Computed values

Crystal & Space group & Case & Functional & Remark & Substitution energy E_sub [eV] \\
\hline
Ta2O5 & Cmmm & Ce substituting for Ta, 1 in 12 & optB88-vdW & doubtful: it includes the strain energy of another functional's geometry & 1.8 \\
Pt2AuCu5 & I4/mmm & Zn substituting for Cu (next to 8 Cu and 4 Pt), 1 in 20 & PBEsol & - & -0.7 \\